{"formula": "NbVO5", "sg": "P4/n", "case": "interstitial Cu", "xc": "SCAN", "change of the cell's net moment with one Cu atom added [μB]": 1}